DFT results

| crystal | case | theory | remark | result |
|---|---|---|---|---|
| amorphous SiO2 surface with an OH density of 4.1 nm⁻² | reaction O-H* + MoOCl4 → O-MoCl4(OH)*, 1.45 nm² surface unit cell | r2SCAN+rVV10 | one patch of a glass that a learned potential made; the slab has a lower form | d_TS(H–O) of the bond formed in the reaction 1.20 Å; d_TS(Mo–O) of the bond formed in the reaction 1.96 Å; O–H separation at the saddle point for the bond that breaks 1.19 Å; lower bound on the magnitude of the imaginary vibrational frequency at the transition state 272 cm-1 |
| amorphous Al2O3 surface with an OH density of 7.2 nm⁻² | reaction C3H7O* + H2 → iPrOH + H* at a full inhibitor layer of isopropanol (bound by iPrOH + OH* → C3H7O* + H2O; 3.6 per nm²), 1.11 nm² surface unit cell | r2SCAN+rVV10 | one patch of a glass that a learned potential made; the slab has a lower form | d_TS(H–O) of the bond formed in the reaction 1.30 Å; d_TS(H–Al) of the bond formed in the reaction 1.76 Å; H-H distance at the transition state, for a bond that the reaction breaks 0.91 Å; O-Al interatomic distance at the TS geometry (shorter of two bonds broken in the reaction) 1.81 Å; longer of the two scissile O–Al bond lengths in the TS geometry 3.17 Å; lower bound on the magnitude of the imaginary vibrational frequency at the transition state 321 cm-1 |